Calculated properties

4H-SiC, pair made of a H interstitial and Cl incorporated on the C sublattice, 4H polytype, charge -1, spin 1/2, on the hexagonal site of C, about C1 symmetry, nucleus: C with 4 Si at 1.84 to 1.89 Å, 1.84 Å from the atom with the most spin / HSE06 / ¹³C Fermi contact term a 21.9 MHz / dipolar part of the ¹³C hyperfine interaction, (A∥ − A_iso)/2 2.75 MHz / net spin within the atom's Voronoi cell 0.033 electrons / s contribution to the site's PAW-sphere spin magnetisation 0.003 electrons / spin-up minus spin-down p occupation in the atom's PAW sphere 0.009 electrons